## wurtzite CuCl(11-20) surface, 7.7 Å thick
PW91 results
ionization energy: 5.2 eV

## Y5Si3 [P63/mcm]
AM05 results
N(E) within ~0.4 eV of E_F: 0.677 states/eV per atom

## In2GaNAs2 [P3m1]
PBE results
N(E) within ~0.4 eV of E_F: 0.102 states/eV per atom

## ordered Si0.5Ge0.5 [P1], neutral O at an interstitial site, supercell size: 32 atoms
PBEsol results
max. displacement of host atoms: 0.434 angstrom

## LiH2N [C2], neutral missing H atom (site 2 of 2), supercell size: 32 atoms
PBE0@PBE results
remark: doubtful
calculated largest eigenvalue gap in the neighborhood of the Fermi level: 3.441 eV

## WGeSi(001) surface [Cmcm], 11.5 Å thick
PET-OMat-S (machine-learned potential) results
surface energy: 1.7 J m⁻²

## MgSn3O4 [I4mm], ultrathin sheet, N = 2 layers
r²SCAN+D3(BJ) results
remark: doubtful
electron affinity χ: 3.7 eV

## lonsdaleite Ge(11-20) surface, slab thickness 8.0 Å, H-passivated
r2SCAN results
electron affinity χ: 3.1 eV

## TaWS2Se2 [P-6m2], neutral missing Ta atom, supercell size: 24 atoms
r²SCAN+D3(BJ) results
average outward displacement of the defect's nearest neighbors: 0.057 angstrom
max. displacement of host atoms: 0.083 angstrom

## KLaTi2O6(100) surface [I-42m], 5.5 Å thick
PBEsol results
surface energy: 0.8 J m⁻²

## Al2PSb [Ima2], Si substituting for P (site 2 of 2), 1 in 8
PBE results
length of lattice vector a: 8.240 angstrom
unit cell dimension b: 8.350 angstrom
lattice constant c: 11.80 angstrom
average distance from the dopant site to its 4 nearest neighbors: 2.471 angstrom
ΔV_atom/V_atom: 0.518 %

## Mg4Ge2SnSiN8 [P1]
PBE results
V/N: 12 Å³/atom

## HfZr2N3 [P-3m1]
WC results
N(E) within ~0.4 eV of E_F: 0.309 states/eV per atom

## Cu3VSe3S [R3m]
PBEsol results
electron effective mass m*: 1.50 mₑ

## ZrTe2 [P-3m1], sheet, 1 layer
LDA+SOC results
calculated band gap E_g: 0.0 eV

## WReS2Te2 [Pm]
LDA results
remark: doubtful: it includes the strain energy of another functional's geometry
E_f: -0.4 eV per atom

## TiAgAl2 [P4/mmm]
r²SCAN+D3(BJ)-ATM results
bulk modulus K: 121 GPa

## Hf [Cmcm]
PBE results
length of lattice vector a: 3.198 angstrom
unit cell dimension b: 5.547 angstrom
lattice constant c: 5.059 angstrom
ρ: 13.21 g/cm^3
average nearest-neighbor distance: 3.131 angstrom
average distance between Hf and its 12 nearest neighbours: 3.166 angstrom
expt.: Hf (hcp, P63/mmc): density 13.36 g/cm³

## ordered In0.5Ga0.5Sb [P3m1]
PET-OMat-S+D3(BJ) (machine-learned potential) results
elastic stiffness constant C44: 17.21 GPa
VRH Poisson's ratio: 0.294
empirically estimated Vickers hardness: 3.088 GPa
polycrystalline longitudinal sound velocity: 3.551 km/s
polycrystalline transverse sound velocity: 1.918 km/s
Debye temperature (elastic): 200.8 K

## Cr2SbTe(11-20) surface [P-6m2], 6.0 Å thick
LDA results
magnetic moment per atom: 1.6 μ_B/atom

## Na(001) surface [Pm-3n], 4.1 Å thick
PW91 results
work function φ: 2.6 eV
expt.: Na (bcc, Im-3m): work function 2.75 eV

## ordered Ta0.5Nb0.5Ga3(110) surface [Cmme], 9.2 Å thick
PBE results
work function φ: 4.3 eV

## Cd2ZnS3 [Imm2], P substituting for S (next to 2 Cd and 2 Zn), 1 in 15
PBEsol0 results
remark: doubtful
calculated largest eigenvalue gap in the neighborhood of the Fermi level: 1.206 eV

## CdCl2 [P-4m2], ultrathin sheet, N = 3 layers
r²SCAN+rVV10 results
remark: doubtful: the cell may not be fully relaxed
cleavage energy E_cl: 0.2 J m⁻²

## MoTiC2(11-20) surface [P-6m2], 3.6 Å thick
RPBE results
work function φ: 3.6 eV

## MoN(10-10) surface [P6_3/mmc], 12.3 Å thick
PBEsol results
N(E) within ~0.2 eV of E_F: 0.541 states/eV per atom

## YSc6N7 [R-3m], O substituting for N (site 4 of 4), 4.76% O
optB88-vdW results
N(E) within ~0.4 eV of E_F: 0.072 states/eV per atom

## D023 TiAl3
PET-OMat-S (machine-learned potential) results
E_f: -0.4 eV per atom
expt.: TiAl3 (γ, I4/mmm): formation enthalpy -142.3 kJ/mol

## Mo3Sn [P63/mmc], (0001) surface, 4.7 Å film
PW91 results
remark: doubtful: it includes the strain energy of another functional's geometry
surface energy: 1.3 J m⁻²

## Ta2Mo2S7Te [Cm]
r²SCAN+rVV10 results
remark: doubtful
N(E) within ~0.4 eV of E_F: 0.401 states/eV per atom

## CsZnBP2O8 [P-1], As substitutional on P (site 2 of 2), 1 of 4 replaced
HSE06@PBE results
calculated largest eigenvalue gap in the neighborhood of the Fermi level: 6.604 eV
calculated electronic gap between occupied and empty levels: 6.604 eV

## TaWSe4 [P-3m1], Cl substitutional on Se (site 4 of 4), 1 of 24 replaced
PET-OMat-S (machine-learned potential) results
remark: doubtful: it includes the strain energy of another functional's geometry
ΔE_sub: -0.9 eV